DFT results

* CrBr₃, atomically thin sheet, in-plane strain: +0.5%, biaxial: WC max. atomic spin moment m_s 3.245 μB